{"formula": "clean ruthenium (0001) surface", "case": "reaction RuO4 → RuO3* + O* at a full inhibitor layer of pyridine (bound by pyridine → pyridine*; 2.5 per nm²), in-plane cell area 1.57 nm², pressure of the gas 10 Pa", "xc": "transition-state theory on optB88-vdW//r2SCAN+rVV10", "remark": "not checked against measurements; an unconfirmed saddle; its electronic state is in doubt; other bonds change too; with estimated vibrations", "log₁₀ of the net reaction rate per surface site (s⁻¹) at 150 °C, side reactions ignored": 4.3, "log₁₀ of the net reaction rate per surface site (s⁻¹) at 250 °C, side reactions ignored": 4.3, "log₁₀ of the net reaction rate per surface site (s⁻¹) at 350 °C, side reactions ignored": 4.2}